rhombohedral CuTlO2 (space group R-3m, #166) / DFT (LDA) / atomic volume: 15.1 Å^3/atom
orthorhombic CaRh2C2 (space group Fddd, #70) / MACE-MPA-0 (machine-learned potential) / E_form: -0.08 eV/atom
tetragonal Hf2MoIn (space group P4/mmm, #123), at a pressure of 6 GPa / PBEsol+DMFT / maximum dynamically screened moment of a d shell in the paramagnetic state: 0.050 Bohr magnetons / maximum instantaneous local moment of a d shell: 1.674 Bohr magnetons / QP mass enhancement: 1.041
orthorhombic PdNiAuIn (space group Pmmm, #47) / DFT-HSE06 (remark: doubtful) / average Fermi velocity: 6.784 10⁵ m/s
trigonal BaTiAsPS8 (space group P3, #143) / WC (remark: doubtful: it includes the strain energy of another functional's geometry) / BaTiP2S8–BaTiAs2S8 mixing energy (P-3 endmembers as reference): 1.040 meV per atom
monoclinic Mo3S5Se (space group Cm, #8) / DFT-r2SCAN (remark: doubtful: it includes the strain energy of another functional's geometry) / E_form: -0.72 eV/atom
tetragonal Co2PtNi (space group I4/mmm, #139) / DFT-r2SCAN (remark: without LO-TO splitting) / highest Γ-point phonon frequency: 263 cm-1
In3N2P (space group P3m1), +1% uniaxial strain along [11-20] / SevenNet-0 (machine-learned potential) / elastic strain energy: 0.470 meV per atom / tension-positive uniaxial stress: 0.798 GPa
CoCu2In2 (space group P3m1), on the lattice of CoAu2In2 / DFT-PBEsol / lowest zone-center optical phonon frequency (negative if imaginary): 68.52 cm-1
InGa2AlP4 (space group C2/m), on the lattice of InGa2AlAs4 / DFT-r2SCAN / DOS within ~0.2 eV of EF: 0.317 states/eV per atom
LT-TiPtGe, at a pressure of 12 GPa / PET-OMat-S (machine-learned potential) / lattice thermal conductivity (κxx + κyy + κzz)/3 at room temperature: 31.64 W/mK / Tr(κL)/3 at room temperature with zero isotopic mass variance: 32.55 W/mK
tetragonal Nb2MoPt (space group P4/mmm, #123) / DFT-PBEsol (remark: without LO-TO splitting) / highest Γ-point phonon frequency: 237 cm-1